DFT results

Formula & Space group & Case & Method & Remark & Result \\
\hline
TaZrTe₄ & P2/m & lattice fixed to that of TaPtTe₄ & LDA & - & density of states within about 0.2 eV of the Fermi level 0.640 states/eV per atom \\
IrNiGeSi & Pm & -0.75% isotropic strain within the (001) plane & SCAN & - & density of states within about 0.2 eV of the Fermi level 0.327 states/eV per atom \\
CoNiAl₂ & P4/mmm & at a pressure of 6 GPa & PBE & - & density of states within about 0.2 eV of the Fermi level 0.576 states/eV per atom; mean Fermi velocity 3.687 10⁵ m/s \\
InPtAgGa & F-43m & - & r²SCAN & doubtful & density of states within about 0.2 eV of the Fermi level 0.289 states/eV per atom \\
HfRuSi₂ & Pmma & - & r²SCAN & - & density of states within about 0.2 eV of the Fermi level 0.501 states/eV per atom \\
PtFe₅ & P-3m1 & lattice fixed to that of PtCu₅ & revPBE & - & density of states within about 0.2 eV of the Fermi level 1.056 states/eV per atom; spin polarisation near the Fermi level -54.45 %; largest spin moment on one atom 2.774 μB \\
Hf₂VCN₂ & Immm & -1.2% isotropic strain within the (001) plane & PBE & doubtful & density of states within about 0.2 eV of the Fermi level 0.441 states/eV per atom; energy relative to the unstrained cell 5.863 meV/atom; mean in-plane stress, positive in tension -7.012 GPa \\
MnCoTe₂S₂ & Pm & +3.6% equibiaxial strain in (001), other strain components zero & PBE & doubtful & density of states within about 0.2 eV of the Fermi level 0.672 states/eV per atom; spin polarisation near the Fermi level 13.52 %; largest spin moment on one atom 2.890 μB; energy relative to the unstrained cell 20.00 meV/atom; mean in-plane stress, positive in tension 4.397 GPa \\
TiWCu2 & P4mm & - & optB88-vdW & - & density of states within about 0.2 eV of the Fermi level 1.128 states/eV per atom; mean Fermi velocity 2.175 10⁵ m/s \\
Ti2Te3S & - & sheet, +1.5% biaxial strain in its plane & WC & - & density of states within about 0.2 eV of the Fermi level 0.559 states/eV per atom; energy relative to the unstrained cell 1.662 meV/atom; mean in-plane stress, positive in tension 0.847 N/m \\
CSi3 & P3m1 & - & PBEsol & - & density of states within about 0.2 eV of the Fermi level 0.250 states/eV per atom; mean Fermi velocity 5.639 10⁵ m/s \\
Ti & Im-3m & at 1.5 GPa & PBEsol & - & density of states within about 0.2 eV of the Fermi level 2.127 states/eV per atom; mean Fermi velocity 3.141 10⁵ m/s \\
PdTaNbS₆ & Cm & ε_[010] = +1.5%, uniaxial & vdW-DF2 & - & density of states within about 0.2 eV of the Fermi level 0.128 states/eV per atom \\
rock-salt ScP & Fm-3m & - & AM05 & - & density of states within about 0.2 eV of the Fermi level 0.132 states/eV per atom \\
HfZr₂Ti₂N₅ & R-3m & - & MS2 & - & density of states within about 0.2 eV of the Fermi level 0.345 states/eV per atom \\
Sc₆MgCdC₂ & Fm-3m & +3% isotropic strain within the (001) plane & optB88-vdW & - & density of states within about 0.2 eV of the Fermi level 1.160 states/eV per atom \\